wurtzite gallium nitride, H–Ca complex (H_i–Ca_Ga), energetically preferred configuration in each charge state by DD-r2SCAN (remark: not checked against measurements) → relaxation volume in charge state 0 12.9 Å³, strain derivative of the formation energy in charge state 0 under tensile biaxial strain in the (001) plane -288 meV/%, strain sensitivity of the defect formation energy under [100] uniaxial tensile stress, signed minimum over orientations (q = 0) -103 meV/%, strain derivative of the defect formation energy for uniaxial stress along [100] (tensile strain positive), charge state 0, maximum over defect orientations -94 meV/%
baddeleyite-type hafnium oxide, Nb–Mg complex (Nb_Hf–Mg_Hf), energetically preferred configuration in each charge state by HSE06 (remark: the pair may not be bound; not checked against measurements) → relaxation volume ΔV_rel of the -3 charge state, Fermi energy at the valence band edge 4.5 Å³, defect relaxation volume in charge state -3 at EF = E_CBM 4.3 Å³
alpha-Al2O3 [R-3c], interstitial Ir, in its lowest form at each charge by HSE06 (remark: not checked against measurements) → relaxation volume ΔV_rel of the +2 charge state, Fermi energy at the valence band edge 19.0 Å³, defect relaxation volume in charge state +2 at EF = E_CBM 35.4 Å³
4H-SiC [P63mc], F on C's site next to Sc on Si's site, in its lowest form at each charge by DD-r2SCAN (remark: not checked against measurements) → relaxation volume in charge state 0 12.6 Å³, strain derivative of the formation energy in charge state 0 under tensile biaxial strain in the (001) plane -110 meV/%, strain sensitivity of the defect formation energy under [100] uniaxial tensile stress, signed minimum over orientations (q = 0) -79 meV/%, strain derivative of the defect formation energy for uniaxial stress along [100] (tensile strain positive), charge state 0, maximum over defect orientations 27 meV/%
alpha-quartz silica [P3_221], O–Zr complex (O_i–Zr_Si), energetically preferred configuration in each charge state by HSE06 (remark: depends on the cell's size; not checked against measurements) → relaxation volume ΔV_rel of the -2 charge state, Fermi energy at the valence band edge 43.8 Å³, defect relaxation volume in charge state -2 at EF = E_CBM 10.1 Å³, sensitivity of the defect formation energy to biaxial tensile strain in the (001) plane, charge state -2, electron chemical potential at the VBM -161 meV/%, dE_f/dε for uniaxial stress ∥ [100] (ε > 0 in tension, q = -2, EF = E_VBM, min. over orientations) -138 meV/%, max ∂E_form/∂ε for [100] uniaxial stress, tension positive, maximum taken over orientations, charge state q = -2, εF = VBM 5 meV/%
zinc-blende gallium arsenide, vacancy–Si complex (Vac_Ga–Si_As), energetically preferred configuration in each charge state by r2SCAN → relaxation volume ΔV_rel of the -2 charge state, Fermi energy at the valence band edge -14.5 Å³, defect relaxation volume in charge state -2 at EF = E_CBM -49.9 Å³, sensitivity of the defect formation energy to biaxial tensile strain in the (001) plane, charge state -2, electron chemical potential at the VBM 75 meV/%, dE_f/dε for uniaxial stress ∥ [110] (ε > 0 in tension, q = -2, EF = E_VBM, min. over orientations) -2 meV/%, max ∂E_form/∂ε for [110] uniaxial stress, tension positive, maximum taken over orientations, charge state q = -2, εF = VBM 76 meV/%